First-principles data

| Formula | Space group | Case | Theory | Isotropic ¹⁷O hyperfine constant A_iso [MHz] | Axial component of the ¹⁷O hyperfine tensor, (A∥ − A_iso)/2 [MHz] | CQ(¹⁷O) [MHz] | Asymmetry of the EFG tensor | Spin density integrated over the atom's Voronoi cell [electrons] | s-orbital spin population in the atom's PAW sphere [electrons] |
|---|---|---|---|---|---|---|---|---|---|
| alpha-quartz SiO₂ | P3₂21 | carbon-for-oxygen substitution complexed with a gallium-for-silicon substitution, charge -1, spin 1, about C1 symmetry, nucleus: O with 2 Si at 1.60 to 1.63 Å, 2.79 Å from the atom with the most spin | HSE06 hybrid DFT | -6.66 | -1.81 | -4.86 | 0.33 | 0.026 | 0.002 |